Calculated properties

## AgSbSe (#62)
r2SCAN+rVV10 results
volume: 28.9 Å³/atom

## PdV2O6 (P42/mnm)
r2SCAN+U results
volume: 10.1 Å³/atom

## Ag5Au4Zn2 (#10)
r2SCAN meta-GGA results
volume: 17.1 Å³/atom

## Sr2N (#166)
rev-vdW-DF2 results
volume: 28.9 Å³/atom